First-principles data

According to r2SCAN with spin–orbit coupling, Ba2SrS3 (Immm) has a SOC-induced split-off energy of the valence band of 0.13 eV, a valence-band spin splitting of 0.00 meV, a linear spin-splitting coefficient for holes of 0.00 eV Å, a spin splitting of the conduction band of 0.00 meV and a CB spin-splitting coefficient α of 0.00 eV Å.
According to r2SCAN with spin–orbit coupling, AgSc5Te8 (F-43m) has a SOC-induced split-off energy of the valence band of 0.65 eV, a valence-band spin splitting of 0.00 meV and a spin splitting of the conduction band of 0.00 meV.